Computed values

[r²SCAN+D3(BJ)-ATM] TiCu2 (Cmcm), (100)-oriented surface, d_slab = 15.7 Å: density of states within about 0.4 eV of the Fermi level = 0.816 states/eV per atom
[hybrid DFT (HSE06)] MgCd2SSe2 (Cmc2_1), (100)-oriented surface, d_slab = 12.6 Å: calculated smallest direct gap = 2.869 eV
[DFT (PBEsol)] MgPb2SnTe4 (P2/m), neutral Mg interstitial, 32-atom cell, from the pure elements (remark: doubtful): formation energy = 0.83 eV
[r²SCAN+SOC] YCu2Zn3 (P6/mmm), Pt substituting for Cu, 1 in 12 (remark: doubtful: it includes the strain energy of another functional's geometry): substitution energy = -1.34 eV
[DFT (LDA)] Mg4Sc3Ag (P4/mmm), (110)-oriented surface, d_slab = 12.3 Å: work function = 3.29 eV
[DFT (PBEsol)] Sc6SiSe5 (C2/m), (010)-oriented surface, d_slab = 11.5 Å: work function = 3.14 eV
[DFT (r2SCAN)] ordered Cd0.4Zn0.6Se (I-4m2), Ga-on-Zn substitution (site 1 of 2), substitution level 1/9: substitution energy = 1.51 eV
[PET-MAD-S 1.6 (machine-learned potential)] Pd5CuIn4 (P4/mmm) (remark: without LO-TO splitting): highest zone-center phonon frequency = 179 cm-1
[r²SCAN+rVV10] hexagonal MnCoGe (P6_3/mmc), Fe-on-Mn substitution, x_Fe = 8.33%: density of states within about 0.4 eV of the Fermi level = 0.485 states/eV per atom, spin polarisation near the Fermi level = -12.89 %, net spin moment of the cell = 51.23 μB, largest spin moment on one atom = 3.663 μB
[hybrid DFT (HSE06)] Ca2MgO3 (Immm), (001)-oriented surface, d_slab = 4.9 Å: mean distance to the nearest neighbour = 2.195 Å, distance between the film's outermost nuclei = 3.093 Å, shortest distance between two atoms = 2.152 Å
[hybrid DFT (HSE06)] Hf6MnAs2 (P-62m): net magnetic moment = 0.31 μB/atom
[DFT (LDA)] beta-KP2SbSe6, neutral Se-site vacancy (site 3 of 6), pure-element reservoirs, 40-atom supercell (remark: doubtful: it includes the strain energy of another functional's geometry): formation energy = 0.88 eV